Simulation summary

Task: estimate the r2SCAN+rVV10 result for a free-standing (101) film of 6 cation layers cut from tetragonal (P42/nmc) ZrO2 (indexed on a 3.6 × 3.6 × 5.2 Å cell, 1×2 cell, bare, doped with 2 Y for Zr and 1 O vacancy per 91 Å² cell, dopants in the second cation layer) (remark: this method missed its lab check).
Answer: segregation energy from the film's middle (negative if favorable) -0.605 eV per Y

Q: What does ωB97M-V without VV10//ωB97X-D3(BJ) give for gaseous BMe2(OAc) (name: (acetato)dimethylborane)?
A: The dipole moment is 2.85 D.

Q: What does rev-vdW-DF2 give for the (103) face of ZrAl₃ [I4/mmm, no. 139] (outer planes as cut: Al/Al/Al/Al at depths of 0.0/0.4/0.8/1.2 Å, number 1 by rising energy of 2 such terminations, which differ deeper down, axes: 4.0 × 4.0 × 17.3 Å) (remark: not checked against measurements)?
A: The surface energy (at mid-range chemical potentials) is 1.6 J/m2, the surface energy (Al-poor limit) is 1.8 J/m2 and the surface energy (Al-rich limit) is 1.4 J/m2.

Q: What does HISS give for substitutional Cl at the O site in a-InGaZnO with In:Ga:Zn = 2:1:1 (for EF at the conduction band minimum and ½Cl₂ and ½O₂ reservoirs, at the oxygen site formerly bound to indium at 2.02, 2.06 and 2.12 Å) (remark: a learned potential made the glass; not checked against measurements; one site in one model)?
A: The formation energy (charge +1) is 2.21 eV.

Q: What does ωB97M-V/SMD//B3LYP-D4 give for the wet-etch step in which aqueous OH⁻ breaks the Si-C bond of the SiCN cluster model Si(NH₂)₃-CH₂SiH₃ (3 additional explicit H₂O, etchant at 1 mol L⁻¹, associative reaction path) (remark: this method missed its lab check)?
A: The Gibbs energy barrier at 25 °C (largest rise from the reactants or any minimum reached first) is 104.7 kJ/mol, the log10 of the Eyring rate per bond in s⁻¹ (25 °C, 1 mol/L of etchant) is -5.6 and the log10 of the second-order Eyring rate constant per bond in L mol⁻¹ s⁻¹ (25 °C, dilute limit) is -5.6.

Task: estimate the optB88-vdW//ωB97M-V result for the gas-phase reaction cyclo[C(CH3)(SiH3)CHCHCHCH] → cyclo[CH(CH3)CHCHCHCH] + SiH2 (remark: the same calculation in ωB97M-V missed its lab check on main-group barriers).
Answer: activation enthalpy at 298 K (one step) 244.1 kJ/mol

Q: What does r2SCAN+rVV10 give for a 5-atom W cluster on TiN(111), with a full layer of O in the places of the next N, and H on one O in three (lowest flat-lying form) (remark: an idealized termination; the flat form isn't level)?
A: The shortest W-W distance within the cluster is 2.33 Å, the shortest distance to a surface O atom is 1.97 Å, the net Bader charge on the cluster is 1.75 e, the net Hirshfeld spin moment on the cluster is 0.6 μB and the adhesion energy against the free cluster frozen in this shape (positive if bound) is 6.35 eV.

Task: estimate the r2SCAN+rVV10 result for the reaction O-H* + Hf(NMe2)4 → O-Hf(NMe2)3* + HNMe2 (Hf(NMe2)4 = tetrakis(dimethylamido)hafnium) at a full inhibitor layer of butanethiol (bound by BuSH + OH* → C4H9S* + H2O; 3.3 per nm²), less one molecule per cell, on a-HfO₂ (6.7 OH/nm²) (1.19 nm² periodic slab model) (remark: not checked against measurements; an unconfirmed saddle; one patch of a glass that a learned potential made).
Answer: transition-state energy (relative to the separated reactants) -1.10 eV and shift of the transition-state energy by the inhibitor (inhibited less uninhibited surface, each at its best site) 0.95 eV

Q: What does RPBE ΔSCF on r2SCAN+rVV10 geometries give for an O atom (in O3Ru; bonded to Ru) of reacted RuO4 (split into O3Ru (on Ir) and O (on Ir)) on clean Ir(111) surface (adsorbed at a surface density of 0.98 × 10¹⁴ per cm²) (remark: its lab check passed, but had no case like this; other products may be lower)?
A: The core-level O 1s binding energy (from the Fermi level, calibrated to one measured line) is 529.41 eV.

Task: estimate the DFT (r2SCAN) result for the point defect W_In in InGaZnO₄ [P2/m, no. 10] (cation-ordered structure, In site coordinated by 6 O, average distance 2.19 Å, total magnetic moment 0 μB for q = +3 and 1 μB for q = +2) (remark: this method missed its lab check).
Answer: transition level above valence band (+3/+2) 1.26 eV and transition level below conduction band (+3/+2) 0.53 eV

Task: estimate the harmonic transition-state theory on r2SCAN+rVV10//rev-vdW-DF2 result for the reaction TaH2(Cp)* → TaH2* + (Cp)* on Si-terminated TaSi2(10-12) (remark: the same calculation in rev-vdW-DF2 missed its lab check on barriers; the surface itself rearranges; the path may rise further; the barrier may be far too high, as the path may not begin at the reactant's lowest pose; only an estimate, as no saddle converged).
Answer: log10 of the forward rate constant in s⁻¹ (200 °C) -16.0, log10 of the forward rate constant in s⁻¹ (300 °C) -10.8, log10 of the forward rate constant in s⁻¹ (400 °C) -7.2 and log10 of the backward rate constant in s⁻¹ (300 °C, per site at unit coverages) 6.6

Q: What does r2SCAN-D4//PBE0-D3(BJ) give for the gas-phase reaction ZrCl3(OPh) → ZrCl3 + OPh (remark: not checked against measurements)?
A: The bond dissociation enthalpy at 298 K is 397.5 kJ/mol.

Task: estimate the CCSD(T)//ωB97X-D3(BJ) result for the gas-phase DEA channel Ir(CO)(NO) + e⁻ → Ir(CO)⁻ + NO (remark: not checked against measurements; some of this molecule's thresholds have a large triples correction).
Answer: thermochemical threshold energy at 0 K 1.17 eV

Q: What does scalar-relativistic Hartree-Fock give for the cobalt–tellurium neutral-atom pair in isolation (lowest potential curve found, separated-atom asymptote set to zero) (remark: not checked against measurements)?
A: The interaction energy (2.2 Å apart) is 0.316 eV.

Task: estimate the RPBE on r2SCAN geometries result for substitutional P solute on the Os site at the (0001) deformation fault (I2) in Os [P6₃/mmc, no. 194] (remark: not checked against measurements; the reference site may not be converged; a lower structure may be missing).
Answer: segregation energy (on the site nearest the fault plane, negative if bound) -0.545 eV

Q: What does r2SCAN+rVV10 give for polar orthorhombic (Pca21) ZrO2 ((001) film at +2% biaxial strain, single domain, axis 1 the long one and 3 along the polarization as counted from fluorite) (remark: not checked against measurements)?
A: The elastic constant C11 is 258 GPa, the elastic constant C22 is 363 GPa, the elastic constant C33 is 344 GPa, the elastic constant C23 is 107 GPa, the elastic constant C13 is 70 GPa and the elastic constant C12 is 77 GPa.

Q: What does PBEsol on r2SCAN+rVV10 geometries give for rutile SnO2 (stress-free, space group P42/mnm, the ideal rutile cell's axes a ≤ b) (remark: this method missed its lab check)?
A: The optical permittivity along a is 4.49, the optical permittivity along b is 4.49 and the optical permittivity along c is 4.83.

Q: What does r2SCAN-D4//ωB97X-D3(BJ) give for gaseous Si(iBu)F3 (name: trifluoro(isobutyl)silane) (remark: this method's mean absolute error is over its lab check's limit; the ion is at best metastable; a dipole-bound anion wouldn't show in this basis)?
A: The adiabatic electron affinity is -0.68 eV.

Task: estimate the HSE06 on r2SCAN+rVV10 geometries result for cation–anion codoped Pca2₁ HfO₂ (Y on 12.5% of cation sites, F on 6.25% of anion sites) (0 GPa, one Hf₂₈Y₄O₆₀F₄ quasirandom supercell, spatially uniform +P to −P switching, cross-plane oxygen motion through Pbcm) (remark: not checked against measurements).
Answer: switching barrier 179.5 meV per formula unit

Q: What does transition-state theory on HSE06-D3(BJ)//r2SCAN+rVV10 give for the reaction Ru(tmm)(CO)3 → Ru(tmm)(CO)2* + CO (Ru(tmm)(CO)3 = tricarbonyl(trimethylenemethane)ruthenium) at a full inhibitor layer of benzotriazole (bound by benzotriazole + OH* → C6H4N3* + H2O; 2.1 per nm²) on a-SiO₂ (4.1 OH/nm²) (at a gas pressure of 10 Pa, in a 1.45 nm² simulation cell) (remark: not checked against measurements; an unconfirmed saddle; one patch of a glass that a learned potential made; the slab has a lower form; with estimated vibrations)?
A: The log10 of the rate constant of the reaction from the adsorbed state in s⁻¹ (250 °C) is -9.3.

Q: What does r2SCAN+rVV10 give for an unsupported slab model of β-Ga₂O₃(2̄01) built from 6 cation layers of the C2/m crystal (Miller indices referred to a 12.2 × 3.0 × 5.8 Å cell, 2×1 surface cell, 4 HF adsorbed per 45 Å² cell on each surface) (remark: not checked against measurements)?
A: The mean bond length of O bound to 3 cations (at the surface) is 1.90 Å, the mean Bader charge of O bound to 3 cations (at the surface) is -1.29 e, the mean bond length of OH bound to 3 cations (at the surface) is 2.07 Å, the mean Bader charge of OH bound to 3 cations (at the surface) is -0.65 e, the mean bond length of H2O bound to 1 cation (at the surface) is 2.10 Å and the mean Bader charge of H2O bound to 1 cation (at the surface) is 0.07 e.

Task: estimate the binary-encounter-Bethe (BEB) theory on Hartree-Fock orbitals with an ωB97M-V threshold result for gaseous GeMeI (name: iodo(methyl)germanium) (remark: not checked against measurements).
Answer: peak total electron-impact ionization cross section 12.3 Å² and electron energy at the peak of the ionization cross section 56 eV

Q: What does rev-vdW-DF2//r2SCAN+rVV10 give for the reaction InMe3 → InMe2* + Me* (dissociative adsorption) on Mo(110) clean surface (1.12 nm² simulation cell) (remark: not checked against measurements; other bonds change too)?
A: The reaction energy (from the separated reactants to the product) is -4.00 eV.

Task: estimate the rev-vdW-DF2//r2SCAN+rVV10 result for the etch step *WBr3 + *Br → WBr4(g) (the W is an adatom, and takes Br from the terrace) on W(110) with 0.9 Br per nm² on its terrace (1.13 nm² cell) (remark: not checked against measurements; the initial surface has a lower form; the open-shell product is less sure).
Answer: reaction energy (to the separated products) 6.07 eV

Q: What does ωB97M-V//ωB97X-D3(BJ) give for gaseous CrCl (name: chromium monochloride) (remark: not checked against measurements; a ground state's spin is unsure)?
A: The adiabatic electron affinity is 1.04 eV and the anion vertical detachment energy is 1.22 eV.

Q: What does rev-vdW-DF2 give for the dissociation of Al(C₂H₅)₃* into Al(C₂H₅)₂* and C₂H₅* on the Al/Sc-terminated Al₃Sc(111) surface precovered with 10.3 Sc atoms per nm² (periodic surface cell of 1.16 square nanometres) (remark: the saddle has no imaginary mode on a rigid slab; the surface itself rearranges; the program warned about an electronic state)?
A: The Al-C distance in the transition state (breaking bond) is 3.51 Å and the zero-point correction to the forward barrier is -0.04 eV.

Q: What does HSE06 on r2SCAN geometries give for an In atom (with a share of the trapped electrons; neighbours O at 2.19, 2.23, 2.27, 2.34 and 2.53 Å; nearest metal In at 2.77 Å; 3.47 Å from the defect) at interstitial H (charge -1; as a hydroxyl; nearest metals In at 2.5 Å, In at 2.6 Å, In at 2.8 Å, In at 2.8 Å and Zn at 3.4 Å) in amorphous 10:1:1 indium-gallium-zinc oxide (remark: such values missed their lab check, which had only other elements; a learned potential made the glass; it may ionize in a larger cell; metals trap two of the electrons, and in HSE06 such forms are almost never as stable as charge +1)?
A: The quadrupole coupling C_Q of ¹¹⁵In is -185 MHz and the field-gradient asymmetry η is 0.75.

Task: estimate the LAK + Landauer transport result for the Si-terminated fluorite CoSi₂(111) homojunction at an interfacial Cl coverage of 3.3 atoms nm⁻² (bottom-up layer sequence, 0° between close-packed rows, leads aligned with one another) (remark: the same calculation in r2SCAN missed its lab check on sharp joins of pure metals; an idealized interface; a lower structure may exist).
Answer: specific resistance 1.31 fΩ m², mean electron reflection probability 51.9 % and Landauer conductance per area 0.3952 ×10¹⁵ S/m²

Q: What does ωB97M-V/SMD//B3LYP-D4 give for the aqueous Si(OSiH₃)₂(OCH₃)-OSiH₃ + HF + H₃O⁺ reaction (Si–O cleavage, SiO₂ cluster model) (associative mechanism, 3 additional explicit waters, preformed etchant complex at 1 mol/L) (remark: this method missed its lab check)?
A: The Gibbs energy barrier at 25 °C (largest rise from the reactants or any minimum reached first) is 61.8 kJ/mol and the log10 of the Eyring rate per bond in s⁻¹ (25 °C, 1 mol/L of preassociated etchant) is 2.0.

Task: estimate the LAK on r2SCAN geometries result for a Ga atom (neighbours O at 1.83, 1.84, 1.85 and 1.89 Å; nearest metal Zn at 3.00 Å; 3.2 Å from the defect) at interstitial H (charge 0; as H on metal; nearest metals Zn at 1.7 Å, Zn at 1.8 Å, Ga at 3.2 Å, Ga at 3.3 Å and Ga at 3.3 Å) in amorphous Ga-Zn mixed oxide with a molar Ga-to-Zn ratio of 1:1 (remark: a learned potential made the glass; the structure isn't a minimum in HSE06; this form is never the stable one in HSE06).
Answer: net s spin on the atom (in its PAW sphere) -0.002 electrons, net p spin on the atom (in its PAW sphere) -0.002 electrons and net d spin on the atom (in its PAW sphere) 0.002 electrons

Task: estimate the HSE06-D3(BJ)//r2SCAN+rVV10 result for the reaction ZrCl3* + F* → Zr vacancy + ZrFCl3(g) at a top Zr atom (originally bonded to already come out onto the surface, 6.4 Å from its site, and has 6 F) on fluorinated m-ZrO₂(1̄11) with 18.0 F/nm² (surface: rebuilt, cell area: 1.33 nm²) (remark: not checked against measurements; the surface has many rebuilt forms, and lower ones may exist; the surface is metastable, as it has a lower form).
Answer: desorption energy of the etch product 2.43 eV

Q: What does binary-encounter-Bethe (BEB) theory on Hartree-Fock orbitals with an ωB97M-V threshold give for gaseous MnCl2 (name: manganese dichloride) (remark: not checked against measurements; its ionization threshold is unsure; Hartree-Fock's electronic state may differ from DFT's)?
A: The total electron-impact ionization cross section at 12 eV is 0.0950 Å², the total electron-impact ionization cross section at 15 eV is 1.39 Å², the total electron-impact ionization cross section at 20 eV is 3.73 Å², the total electron-impact ionization cross section at 30 eV is 6.67 Å², the total electron-impact ionization cross section at 50 eV is 8.98 Å² and the total electron-impact ionization cross section at 70 eV is 9.40 Å².